DFT results

1. tetragonal In₂BiP (#122): r2SCAN+rVV10 heat of formation -0.16 eV/atom
2. (100) cubic ZrPdSn surface (#216): r²SCAN workfunction 3.75 eV
3. monoclinic Th₂OsSn (#11): r2SCAN+rVV10 cell volume per atom 27.1 Å^3/atom
4. cubic LaAg₃Ni₄O₁₂ (#204): r²SCAN modulus of rigidity 90 GPa, Young's modulus 235 GPa
5. tetragonal ZnBeGe₂N₄ (#82): AFQMC on cohesion (with the RPA's size correction) AFQMC cohesive energy 4.58 eV/atom, fraction of the cohesive energy due to electron correlation 45.8 %
6. Na2S4O6·2H2O (C2), (20-1) surface: r2SCAN+rVV10 surface energy 0.35 J/m^2
7. cubic ThSe (#225): GGA-PBEsol magnetic moment per atom 0.00 μ_B/atom
8. (301) tetragonal BaSr₂AlO₄F surface (#140): r²SCAN surface energy 1.09 J/m^2